First-principles data

Q: What does HISS+SOC give for LaPdSi [P-6m2]?
A: The bulk modulus B_0 is 98 GPa.

Q: What does MACE-MPA-0 (machine-learned potential) give for CaAgInSi2 [I-4m2]?
A: The minimum optical phonon frequency ω_min at the Γ point (imaginary modes negative) is 32.76 1/cm.

Task: estimate the DFT (r2SCAN) result for CrRe3Fe2Al2 [Fmmm].
Answer: bulk modulus B_0 273 GPa

Task: estimate the DFT (PBEsol) result for Zr4TiV3As4 [C2/m].
Answer: cell volume per atom 16.4 Å3/atom

Task: estimate the PET-MAD-S 1.6 (machine-learned potential) result for Hg2BeSSe2 [P3m1].
Answer: bulk modulus B_0 54 GPa

Task: estimate the hybrid DFT (HSE06) result for ordered FeAl1.5Ga0.5 [C2] ((001) biaxial strain, ε = -1%).
Answer: calculated smallest valence-to-conduction band gap at the same k-point 1.163 eV, energy relative to the unstrained structure 2.738 meV/atom and average in-plane stress (tensile positive) -3.615 GPa

Task: estimate the PET-OMat-S (machine-learned potential) result for NiZn2 [P-3m1].
Answer: minimum optical phonon frequency ω_min at the Γ point (imaginary modes negative) 92.39 1/cm

Task: estimate the DFT (PBEsol) result for ZrPdTe4 [P-3m1].
Answer: intrinsic resistivity at 300 K 38.7 uOhm cm

Q: What does rVV10 give for NiTe [R-3m] (+2% uniaxial strain along [1-100])?
A: The density of states within about 0.2 eV of the Fermi energy is 0.758 states/eV per atom, the ⟨v_F⟩ is 4.565 10⁵ m/s, the energy relative to the unstrained structure is 1.857 meV/atom and the uniaxial stress (+ tensile, − compressive) is 1.274 GPa.

Task: estimate the rVV10 result for HfTiSe4 [P2/m] (+2% biaxial strain in the (100) plane) (remark: without LO-TO splitting).
Answer: top zone-centre optical mode 241 1/cm

Task: estimate the DFT (PBEsol) result for Li2AgBiBr6 [R3] (+2% biaxial strain in the (0001) plane).
Answer: calculated band-gap energy 2.43 eV

Q: What does HSE06+D3(BJ) give for gallium selenide (GaSe) [R-3m] (lattice parameters set to GaS values)?
A: The calculated band-gap energy is 1.48 eV.
In the lab, unstrained GaSe (phase not stated) shows a band gap of 2.09 eV (298 K).